[ωB97X-D3(BJ)] the transition state of the gas-phase ligand exchange Ir(EtCp)(CO)2 + Al(CH3)3 → Ir(CH3)(CO)2 + Al(EtCp)(CH3)2, singlet path, step 1 of 2: magnitude of the imaginary frequency = 156 cm-1, total Hirshfeld charge on the first reactant's atoms = 0.21 e